We ran a mean-field microkinetic model on rev-vdW-DF2 (worse than guessing on published processes) on the W((CH<sub>3</sub>)<sub>3</sub>CN)2(N(CH<sub>3</sub>)<sub>2</sub>)2/purge/H<sub>2</sub>O/purge sequence for thermal ALD of W on W(110) (doses: 10 Pa for 2 s then 100 Pa for 10 s, with 5 s purges) (remark: this model missed its lab check; the model has no sink for the precursor's carbon, so any that stays limits growth; saturation is unsure, as dense layers rebuild the surface; no growth of W, with solid WC favoured; that may be false, as this functional puts deposition too far uphill) and found that its net W gain per ALD cycle at a substrate temperature of 200 °C is 0.00 atoms/nm² and its net W gain per ALD cycle at a substrate temperature of 300 °C is 0.00 atoms/nm².